Simulation summary

1. antiperovskite Co₃InN: MACE-MPA-0 (machine-learned potential) lowest zone-center optical phonon frequency (negative if imaginary) 104.0 cm^-1
2. TiIrPtAu (Pmmm), in the TiIrPtNi lattice: r2SCAN mean nearest-neighbor separation 2.643 angstrom, average distance from the Au site to its 12 nearest neighbors 2.683 angstrom
3. NbMoSSe₃ (P3m1): r2SCAN+rVV10 electronic DOS in a window of about ±0.2 eV centered on the Fermi energy 0.449 states/eV per atom
4. AgCs₂GaF₆ (P3̄m1): r2SCAN cell volume per atom 20.4 Å³/atom
5. Sr2ZnO2Br2 (C2/m), on the lattice of Sr2ZnO2I2: HSE06+BSE BSE refractive index at 589 nm 2.028
6. RbLiO (F4̄3m): MVS strong optical absorption onset E_onset at 10 μm⁻¹ 3.629 eV, reflectance at 589 nm 9.205 %, real part of the complex refractive index at 589 nm 1.871, imaginary refractive index (589 nm) 0.000, real part of the complex refractive index at 193 nm 1.756, imaginary refractive index (193 nm) 0.374
7. Hf₂RuN₃ (Immm), in the Hf₂NbN₃ lattice: PBEsol lowest zone-center optical phonon frequency (negative if imaginary) -153.0 cm^-1
8. HfPtNiSi2 (I-4m2): PET-OMat-S (machine-learned potential) cell volume per atom 14.7 Å³/atom